When atomic H adsorbed on Co/Si-terminated CoSi(100) precovered with 15.4 H per nm² (1.56 nm² cell) is calculated with rev-vdW-DF2, the shortest H–Co bond length between adsorbate and surface is 1.55 Å and the shortest H–Si bond length between adsorbate and surface is 1.82 Å.